At the r2SCAN ΔSCF level, an In atom (with a share of the trapped electrons; neighbours O at 2.14, 2.19, 2.24 and 2.38 Å; nearest metal Zn at 2.84 Å; 1.81 Å from the defect) at an O vacancy holding one H (charge -1; as H on metal; the missing O was bonded to 2 In and 2 Zn; nearest metals Zn at 1.8 Å, In at 1.8 Å, Zn at 2.3 Å, In at 2.3 Å and Zn at 3.3 Å) in In-Zn-O in the amorphous phase (In:Zn at. ratio 2:1) (remark: not checked against measurements; a learned potential made the glass; the structure isn't a minimum in HSE06; it may ionize in a larger cell; metals trap two of the electrons, and in HSE06 such forms are almost never as stable as charge +1; without the cell's charged background, about 0.2 eV higher per unit of positive charge) shows a ΔBE(In 3d) relative to the In mean in the defect-free film of -0.53 eV.
At the r2SCAN+rVV10 level, the band of the bend of OH bonded to two Zn (the lower in wavenumber of 2 such; one mode per cell) at the reacting site after the step O-H* + O-AlCl2* → (O)2AlCl* + HCl (earlier: AlCl3 monomer binds at O-H and loses Cl as HCl) on amorphous InGaZnO₄ with 6.9 OH/nm² (1.2 nm² cell) (remark: not checked against measurements; one small patch, and a learned potential made the glass; other bonds also changed, which the equation doesn't show; the product may have lower forms) shows an absolute IR intensity A per cell (E-field perpendicular to the surface) of 0.4 km/mol.